Computed values

HSE06 gives an In vacancy in the interface region of HfO2 on In-terminated InAs(001) (6.7 Å into the InAs from interface 2, the lower cation-terminated (001) face of InAs against HfO2, at a site bonded to 4 As) (remark: one site in one model; one charge is only metastable; the defect moves or rebonds away from this site; this method missed its lab check; includes rebonding) a vertical level above valence band of InAs (charge +2 to +1) of 0.83 eV, a relaxation energy after the vertical transition (charge +2 to +1) of 1.14 eV and a mass-weighted displacement ΔQ between the charge states (+2/+1) of 34.0 amu^½ Å.